DFT results

Formula & Space group & Case & Theory & Remark & Nuclear quadrupole coupling constant (NQCC) of gallium-69 [MHz] & Site spin magnetisation (Voronoi-cell integration) [electrons] \\
\hline
wurtzite GaN & P63mc & Al on Ga's site next to F on N's site, charge +1, spin 1/2, about Cs symmetry, nucleus: Ga with 3 N at 1.89 to 1.91 Å, 3.4 Å from the atom with the most spin, mean of 2 alike & DD-PBE0 on HSE06 geometries & this charge is never the stable one & 80.0 & 0.059 \\